Calculations on Hf4Zr8Ag3Au (space group #139) with SCAN+rVV10 (remark: doubtful: it includes the strain energy of another functional's geometry) yield an energy of mixing ΔE_mix (reference states: HfZr2Ag and HfZr2Au, both in space group P4/mmm) of -2.019 meV per atom.